CdCoO2 in R-3m, +1.2% biaxial strain in the (0001) plane
functional: PBEsol
magnetic moment: 0.76 Bohr magnetons per atom